First-principles data

H2O/2OH defect from one additional water molecule in reduced-density a-InGaZnO4 (5.24 g/cm³), mean over sites beside voids by HSE06 (remark: a learned potential made the glass; not checked against measurements, and a related check on crystals missed) => energy of two hydroxyls relative to the intact molecule -0.28 eV
one added water molecule (whole or as two hydroxyls) in amorphous In-Zn oxide (In:Zn = 1:1), at a site beside a void where it rests at charge 0 as two hydroxyls, with O bonded to Zn at 1.95 Å, Zn at 2.12 Å, In at 2.15 Å, and O bonded to Zn at 2.01 Å, Zn at 2.14 Å, Zn at 2.23 Å by HSE06 (relaxed in HSE06) (remark: a learned potential made the glass; not checked against measurements, and a related check on crystals missed; one site in one model; includes a lasting rearrangement of the glass) => energy of two hydroxyls relative to the intact molecule -0.19 eV
one extra H2O molecule (intact or dissociated into two OH groups) in amorphous In-Ga-Zn-O (In:Ga:Zn = 1:4:1), at a site beside a void where it rests at charge 0 as a whole molecule, with O bonded to In at 2.31 Å by HSE06 (remark: a learned potential made the glass; not checked against measurements, and a related check on crystals missed; one site in one model) => energy of two hydroxyls relative to the intact molecule 0.07 eV
one added water molecule (whole or as two hydroxyls) in amorphous In-Ga-Zn oxide (In:Ga:Zn = 4:1:1), at a site beside a void where it rests at charge 0 as two hydroxyls, with O bonded to Ga at 2.04 Å, In at 2.34 Å, In at 2.38 Å, and O bonded to In at 2.21 Å, In at 2.24 Å, In at 2.28 Å by DD-PBE0 (remark: a learned potential made the glass; not checked against measurements, and a related check on crystals missed; one site in one model) => energy of two hydroxyls relative to the intact molecule -0.70 eV